crystal & case & method & remark & result \\
\hline
Zn$_{2}$SnO$_{4}$ (P$_{4122}$) with 3.12% of the Zn atoms replaced by Ce (7.7×10²⁰ cm⁻³) & charge-neutral periodic doping, site bonded to 4 oxygen atoms, cell fixed to the undoped r2SCAN lattice, no spin-orbit interaction & DFT-r2SCAN & not checked against measurements; the relaxation didn't fully converge & rigid-band Fermi level above the CBM of the pristine host at the same electron density 0.966 eV; N(E$_{F}$) of the undoped host with rigid bands filled to the same electron concentration 1.5e+21 per eV per cm³ \\
antimony-doped cubic SrTiO$_{3}$ (space group Pm-3m), 6.25% Ti-site substitution, 1.0×10²¹ cm⁻³ & non-SOC calculation, ordered array of neutral impurities, host at its undoped r2SCAN lattice constants & TASK on r2SCAN geometries & not checked against measurements; forms that distort the whole host were lower & E$_{F}$ − E$_{C}$ (undoped host with the same number of electrons in jellium) 0.140 eV \\
cubic ZnS (F-43m) with I on 1.56% of the S sites (4.0×10²⁰ cm⁻³) & periodic array of neutral dopants, at the undoped r2SCAN lattice, no spin-orbit coupling & LAK on r2SCAN geometries & not checked against measurements & rigid-band Fermi level above the CBM of the pristine host at the same electron density 0.680 eV; N(E$_{F}$) of the undoped host with rigid bands filled to the same electron concentration 1.2e+21 per eV per cm³ \\
GaSb (F-43m) with Sn replacing 3.12% of the Ga atoms (5.5×10²⁰ cm⁻³) & periodic impurity array (q = 0), undoped r2SCAN+rVV10 latt. params., w/o SOC & LAK on r2SCAN geometries & not checked against measurements; the sampled k-points may miss some valleys & Fermi energy measured from the bottom of the conduction band 0.436 eV \\
Zn$_{2}$SnO$_{4}$ (P$_{4122}$) with Hf at 1.5×10²¹ cm⁻³ on 6.25% of Zn sites & periodically repeated neutral dopants, site with 6 O neighbors and point symmetry 2, r2SCAN lattice constants of the pristine host, no SOC & DFT-r2SCAN & not checked against measurements; another form is close in energy, and other methods may prefer it & Fermi energy measured from the bottom of the conduction band 1.838 eV \\
InGaZnO4 (R3m) with Ti on 4% of the Zn sites (4.9×10²⁰ cm⁻³) & crystal with Ga and Zn in separate layers, periodic array of neutral dopants, at the undoped r2SCAN lattice, no spin-orbit coupling & LAK on r2SCAN geometries & not checked against measurements & rigid-band Fermi level above the CBM of the pristine host at the same electron density 1.107 eV; N(E$_{F}$) of the undoped host with rigid bands filled to the same electron concentration 1.7e+21 per eV per cm³ \\
AlAs (F-43m) with 6.25% of the As atoms replaced by Se (1.4×10²¹ cm⁻³) & non-SOC calculation, ordered array of neutral impurities, host at its undoped r2SCAN lattice constants & LAK on r2SCAN geometries & not checked against measurements & Fermi energy measured from the bottom of the conduction band 0.434 eV \\
ZnO (P63mc) with As on 6.25% of the Zn sites (2.6×10²¹ cm⁻³) & periodic array of neutral dopants, at the undoped r2SCAN lattice, site symmetry m, no spin-orbit coupling & TASK on r2SCAN geometries & not checked against measurements & E$_{F}$ − E$_{C}$ (undoped host with the same number of electrons in jellium) 1.741 eV \\
Zn$_{2}$SnO$_{4}$ (P$_{4122}$) with Cl at 3.1×10²¹ cm⁻³ on 6.25% of O sites & periodic array of neutral dopants, site beside 3 Zn and 1 Sn, at the undoped r2SCAN lattice, no spin-orbit coupling & DFT-r2SCAN & not checked against measurements & E$_{F}$ − E$_{C}$ (undoped host with the same number of electrons in jellium) 1.935 eV \\
GaP (F-43m) with Te replacing 3.12% of the P atoms (7.7×10²⁰ cm⁻³) & non-SOC calculation, ordered array of neutral impurities, host at its undoped r2SCAN lattice constants & TASK on r2SCAN geometries & not checked against measurements; the sampled k-points may miss some valleys & Fermi energy measured from the bottom of the conduction band 0.231 eV \\
chlorine-doped cubic SrTiO$_{3}$ (space group Pm-3m), 2.08% O-site substitution, 1.0×10²¹ cm⁻³ & non-SOC calculation, ordered array of neutral impurities, host at its undoped r2SCAN lattice constants & TASK on r2SCAN geometries & not checked against measurements; forms that distort the whole host were lower & Fermi energy measured from the bottom of the conduction band 0.142 eV \\
R3m-phase InGaZnO$_{4}$ doped on the O site at Br/(Br + O) = 2.78 at.% (1.4×10²¹ Br atoms/cm³) & Ga–Zn layer-segregated crystal, periodically repeated neutral dopant, mirror-only (m) site next to 1 Ga and 3 Zn, fixed undoped r2SCAN cell, no spin–orbit coupling & TASK on r2SCAN geometries & not checked against measurements & Fermi energy measured from the bottom of the conduction band 1.258 eV \\
BP (F-43m) with Te replacing 1.56% of the P atoms (6.7×10²⁰ cm⁻³) & non-SOC calculation, ordered array of neutral impurities, host at its undoped r2SCAN lattice constants & HSE06 on r2SCAN geometries & not checked against measurements & rigid-band Fermi level above the CBM of the pristine host at the same electron density 0.200 eV; N(E$_{F}$) of the undoped host with rigid bands filled to the same electron concentration 5.2e+21 per eV per cm³ \\
Hf-doped In$_{2}$O$_{3}$ (Ia-3, 4.8×10²⁰ cm⁻³, 1.56% of In sites substituted) & periodically repeated neutral dopants, site with 6 O neighbors and point symmetry 2, r2SCAN lattice constants of the pristine host, no SOC & DFT-r2SCAN & not checked against measurements; another form is close in energy, and other methods may prefer it & E$_{F}$ − E$_{C}$ (undoped host with the same number of electrons in jellium) 0.846 eV \\
InGaZnO4 (R3m) with Ti on 4% of the In sites (4.9×10²⁰ cm⁻³) & crystal with Ga and Zn in separate layers, periodic array of neutral dopants, at the undoped r2SCAN lattice, no spin-orbit coupling & LAK on r2SCAN geometries & not checked against measurements & E$_{F}$ − E$_{C}$ (undoped host with the same number of electrons in jellium) 0.763 eV \\
R3m-phase InGaZnO$_{4}$ doped on the Zn site at Ti/(Ti + Zn) = 25 at.% (3.1×10²¹ Ti atoms/cm³) & periodically doped crystal, Ga and Zn segregated by layer, neutral dopants in a C$_{s}$ configuration, cell held at the pristine r2SCAN size and shape, no spin-orbit interaction & HSE06 on r2SCAN geometries & not checked against measurements; another form is close in energy, and other methods may prefer it & E$_{F}$ − E$_{C}$ (undoped host with the same number of electrons in jellium) 2.116 eV \\